Simulation summary

Compound & Space group & System & experimental value & Method & Remark & Result \\
\hline
MgCdS$_{2}$ & I-42d, tetragonal & - & - & r2SCAN50 & - & computed smallest direct gap 5.738 eV \\
AlB2N3 & P3m1 & +1% biaxial strain in the (11-20) plane & - & GW (G₀W₀@r2SCAN) & - & computed smallest direct gap 6.020 eV \\
In$_{3}$PAsSb & C222, orthorhombic & - & - & DFT (r2SCAN) & doubtful: the gap is so narrow that the bands may be crossed or inverted & computed smallest direct gap 0.098 eV \\
ScGaAl2N4 & Pmm2 & +2% biaxial strain in the (001) plane & - & hybrid DFT (HSE06) & - & computed smallest direct gap 3.899 eV \\
GaSeCl & P2$_{1}$/m, monoclinic & - & - & HSE06+D3 & - & computed smallest direct gap 3.560 eV \\
Al$_{6}$Si$_{5}$ & R-3c, rhombohedral & - & - & DFT (PBEsol) & - & computed smallest direct gap 0.820 eV \\
SnPt4S3Se7 & P3m1 & - & - & r2SCAN+rVV10 & - & computed smallest direct gap 0.746 eV \\
hexagonal InGaO3 & P63/mmc & +2.25% shear strain between [0001] and [11-20] & unstrained InGaO3 (β-Ga2O3 type, C2/m): band gap 3.3 eV (approximate) & optB88-vdW & - & computed smallest direct gap 1.830 eV \\
CsRbSn$_{2}$O$_{3}$ & R-3m, rhombohedral & -0.8% (10-10) biaxial strain & - & hybrid DFT (HSE06) & - & computed smallest direct gap 1.792 eV; strain energy 0.545 meV atom⁻¹; avg. in-plane stress (+ = tension) -0.433 GPa \\
CsBeP & P63/mmc & - & - & hybrid DFT (HSE06) & - & computed smallest direct gap 1.359 eV \\
Zr$_{2}$Pt$_{2}$GeSn & R3m, rhombohedral & - & - & B3PW91 & - & computed smallest direct gap 2.341 eV \\
NaAg$_{3}$HfS$_{4}$ & P-43m, cubic & shear strain of +2.25% between the [001] and [110] directions & - & mBJ & - & computed smallest direct gap 3.112 eV \\
In$_{3}$Al$_{2}$PSb$_{4}$ & R3m, rhombohedral & - & - & hybrid DFT (HSE06) & - & computed smallest direct gap 0.314 eV \\
Pb$_{3}$Sn$_{2}$S$_{2}$Se$_{3}$ & R3m, rhombohedral & - & - & LC-ωPBE & - & computed smallest direct gap 4.351 eV \\
Cs$_{3}$TeO$_{4}$F & P-43m, cubic & +3% (111) biaxial strain, out-of-plane dimension fixed & - & HSEsol+SOC & - & computed smallest direct gap 4.902 eV \\
alpha-germanium(IV) nitride & - & ε_[11-20] = -1.2%, uniaxial & - & hybrid DFT (HSE06) & - & computed smallest direct gap 3.940 eV \\
magnesium metaphosphate & P-31m, trigonal & - & - & DFT (r2SCAN) & - & computed smallest direct gap 7.333 eV \\
fluorite thoria & - & ε_[111] = -1.5%, uniaxial & unstrained ThO2 (Fm-3m): optical gap 6.0 eV (approximate value) & RS-DDH & - & computed smallest direct gap 6.671 eV \\
Ba$_{3}$Lu$_{2}$O$_{6}$ & I4/mmm, tetragonal & - & - & hybrid DFT (HSE06) & - & computed smallest direct gap 3.888 eV \\
Ge$_{2}$S$_{3}$ & R-3, rhombohedral & - & - & hybrid DFT (HSE06) & - & computed smallest direct gap 1.044 eV \\
LiScSSe & P3m1, trigonal & - & - & mBEEF & - & computed smallest direct gap 2.754 eV \\
Ba$_{2}$AgP & R-3m, rhombohedral & - & - & DFT (r2SCAN) & - & computed smallest direct gap 1.001 eV \\
Au3TaSeTe3 & R3m & - & - & hybrid DFT (HSE06) & - & computed smallest direct gap 2.092 eV \\
Cu2CdSnS4 & I-4 & - & Cu2CdSnS4 (tetragonal, I-42m): band gap 1.39 eV & hybrid DFT (HSE06) & - & computed smallest direct gap 0.972 eV \\